Calculated properties

HfCl4 adsorbed on hydroxylated hexagonal La2O3(0001), with 10.0 OH per nm², coverage 0.83 per nm², intact
functional: r²SCAN+rVV10
remark: one of several forms of this termination; the surface is metastable, as it has a lower form; a bond of the surface opens
net charge of the adsorbed species by Bader partitioning: -0.33 e
VL shift upon adsorption: 2.05 eV

CH3CH2CHC adsorbed on Al-terminated Al3Ti(110)
functional: rev-vdW-DF2
net charge of the adsorbed species by Bader analysis: -1.73 e
work-function difference between the surface with and without the adsorbate, one adsorbate per 1.4 nm²: -0.24 eV
highest harmonic vibrational frequency of the adsorbate: 3013 1/cm

Al(CH3)3Br adsorbed on Mo(110)
functional: rev-vdW-DF2
remark: an adsorbate has partly split; a pose with a barely broken bond is lower; some starts fell apart, so it may be short-lived
net charge of the adsorbed species by Bader analysis: -0.60 e
work-function difference between the surface with and without the adsorbate, one adsorbate per 1.12 nm²: -0.34 eV
highest harmonic vibrational frequency of the adsorbate: 3010 1/cm

CO adsorbed on the hydroxylated (110) surface of rutile SnO₂ carrying 4.7 terminal and 4.7 bridging OH per nm², undissociated, 0.78 molecules/nm²
functional: r²SCAN+rVV10
net charge of the adsorbed species by Bader partitioning: 0.01 e
VL shift upon adsorption: -0.05 eV